Calculated properties

Formula	Space group	Case	Theory	Remark	Result
gaseous MoO2(NH2)	-	name: amidodioxomolybdenum	binary-encounter-Bethe (BEB) theory on Hartree-Fock orbitals with an ωB97M-V threshold	not checked against measurements; Hartree-Fock's electronic state may differ from DFT's	total electron-impact ionization cross section at 70 eV 8.74 Å²; total electron-impact ionization cross section at 100 eV 8.90 Å²; total electron-impact ionization cross section at 200 eV 7.59 Å²; total electron-impact ionization cross section at 500 eV 4.72 Å²; total electron-impact ionization cross section at 1000 eV 2.93 Å²
4H-silicon carbide	-	(F_C + V_Si) complex, 4H polytype, charge -1, on the Si site with 4 C at 1.88 to 1.89 Å and the C site with 4 Si at 1.88 to 1.90 Å, atom: F with 3 Si at 1.91 to 2.36 Å, part of the defect	PBEsol ΔSCF on r2SCAN geometries	such values missed their lab check, which had only other elements; less sure, as charge may have moved towards the hole	core-level F 1s binding-energy shift (relative to F on C's site at charge +1) -0.57 eV
alpha-gallium oxide	-	Mo_i	r2SCAN	-	Bader charge of the Mo atom (defect charge +2) 1.50 e
a-InGaO (In:Ga = 1:1)	-	O atom (of a hydroxyl; neighbours Ga at 1.87 Å (which has 4 O), Ga at 2.22 Å (4 O), In at 2.36 Å (6 O); H at 0.987 Å; 0.99 Å from the defect) at interstitial H (charge -1; as a hydroxyl; nearest metals Ga at 2.4 Å, Ga at 2.5 Å, In at 2.7 Å, In at 2.7 Å and Ga at 2.7 Å)	r2SCAN ΔSCF	a learned potential made the glass; metals trap two of the electrons, and in HSE06 such forms are almost never as stable as charge +1; includes a lasting rearrangement of the glass; without the cell's charged background, about 0.2 eV higher per unit of positive charge	core-level O 1s binding-energy shift (relative to its element's mean in the defect-free film) 1.60 eV
pseudomorphic Rh on Fe(100)	-	2 monolayers	r2SCAN+rVV10	-	work function 4.80 eV; shortest distance from the first layer to substrate Fe 2.56 Å; Bader charge per atom of the first layer -0.32 e; magnitude of the top layer's Hirshfeld spin moment per atom 1.45 μB; top layer's d-band centre relative to the Fermi level -1.73 eV
Ca-Si co-doped wurtzite AlN with 8.33% Ca and 8.33% Si on the cation sites	-	(0001) film, εxx = εyy = -3%, single SQS cell (Al40Ca4Si4N48)	HSE06 on r2SCAN+rVV10 geometries	this method missed its lab check	computed band gap (counting any defect levels) 4.6 eV
IGZO	P2/m	(N_O + V_O) complex, Ga and Zn ordered in rows, charge +1, Cs symmetry, atom: the defect's N, with 2 Ga and 2 Zn as neighbours	r2SCAN	-	on-site force constant (stiffest axis, with all other atoms held) 29.9 eV/Å²; on-site force constant (middle axis, with all other atoms held) 13.8 eV/Å²; on-site force constant (softest axis, with all other atoms held) 13.4 eV/Å²
gas-phase dissociative electron attachment e⁻ + Co(CO)2(NO)(OH2) → Co(CO)2(OH2)⁻ (as loosely held pieces) + NO	-	-	r2SCAN-D4//ωB97X-D3(BJ)	not checked against measurements; a ground state's spin is unsure	thermochemical threshold energy at 0 K 1.60 eV
gas-phase dissociation dmap⁻ → (CH3)2NCH2CHCH3⁻ + O	-	parent molecule: 1-dimethylamino-2-propoxyl radical	ωB97M-V//ωB97X-D3(BJ)	not checked against measurements	dissociation energy at 0 K 5.80 eV
α-quartz SiO2(0001) with 9.7 F per nm²	-	etch step (*O)2SiF2 + HF(g) + NH3(g) → (*O)SiF3 + *OH + NH3(g) (HF breaking the Si-O back bond, with NH3 as the proton's relay), 1.44 nm² cell	r2SCAN+rVV10	the saddle covers only a later part of the step; charges from the smooth valence density	Bader charge of the reacting O atom at the transition state -1.51 e; Bader charge of the reacting Si atom at the transition state 3.28 e; Bader charge of the reacting F atom at the transition state -0.84 e; Bader charge of the reacting N atom at the transition state -1.26 e
CoCl2(10-14)	-	reaction Co(NMe3)2* + 2 Cl* → Co vacancy + CoCl2(NMe3)2(g) at a top Co atom (originally bonded to 5 Cl), surface area of 1.49 nm² per cell	rev-vdW-DF2//r2SCAN+rVV10	not checked against measurements	desorption energy of the etch product 1.17 eV
bare Co(0001) slab	-	reaction [C6H5N]H* + MoO2Cl2 → [C6H5N]MoO2Cl* + HCl at a full inhibitor layer of aniline (bound by aniline → C6H6N* + ½ H2; 2.0 per nm²), A = 1.47 nm², P = 10 Pa	transition-state theory on r2SCAN+rVV10	not checked against measurements; from a constrained structure, not a true saddle; the separated products may be too high; with estimated vibrations	log10 of the net rate per site in s⁻¹, ignoring competing reactions (250 °C) 3.1; log10 of the net rate per site in s⁻¹, ignoring competing reactions (400 °C) 4.1; log10 of the net rate per site in s⁻¹, ignoring competing reactions (550 °C) 4.0
Ge(111) surface with each topmost Ge atom bonded to one H atom	-	etch step (*Ge)GeF3 + HF(g) → *GeH + GeF4(g) (HF breaking the last Ge-Ge back bond; once the site has reacted with 2 HF), simulation cell of 1.25 nm²	rev-vdW-DF2//r2SCAN+rVV10	not checked against measurements	adsorption energy before reaction (negative if bound) -0.37 eV; reaction energy (from the separated reactants to the separated products, at the best site found) 0.35 eV
GeO2/Ge(111) interface	-	mean line of the regular Ge atoms inside the amorphous GeO2 in a stack	PBEsol ΔSCF on HSE06 geometries	one small model of the interface; includes this model's interface dipole	difference of the Ge 2p binding energy from that of gaseous GeH4 (the solid's counted from the valence band maximum of Ge, and the gas's from the vacuum level) -5.17 eV
fully OH-functionalized Si(111), one OH per top-layer atom	-	Si atom (in C3H9Si; bonded to 3 C, and to O of the surface) of the adsorbed product of the step O-H* + SiMe3(NMe2) → O-SiMe3* + HNMe2, surface concentration Γ = 0.87 nm⁻²	HSE06 ΔSCF on r2SCAN+rVV10 geometries	its lab check passed, but had no case like this; an idealized termination; the product may have lower forms	core-level Si 2p3/2 binding energy (from the vacuum level of the adsorbate-free surface, calibrated to one measured line) 105.36 eV; core-level Si 2p3/2 binding-energy shift (relative to the substrate's own line) 1.57 eV
wurtzite aluminum nitride	-	N_i, charge -1, atom: Al with 4 N at 1.75 to 1.90 Å, 1.7 Å from the defect	r2SCAN ΔSCF	such values missed their lab check, which had only other elements	core-level Al 2p binding-energy shift (relative to the perfect crystal) -1.14 eV; initial-state part of the Al 2p shift (relative to the perfect crystal) -1.09 eV; final-state (screening) part of the Al 2p shift (relative to the perfect crystal) -0.05 eV